Formula & Space group & System & Method & Remark & Calculated band gap [eV] \\
\hline
ZrNi$_4$Sb & F-43m & +1.2% (001) biaxial strain & HSE03 & - & 0.00 \\
TiHfCr & Imma & - & HSEsol & - & 0.00 \\
C6H9N3S2 & P21 & +1.5% biaxial strain in the (001) plane & HSE06+D3(BJ) & doubtful: the cell isn't fully relaxed & 2.86 \\
Li4FeN2 & Immm & - & HISS & doubtful: this method may have relaxed the cell to another structure than the given one & 0.00 \\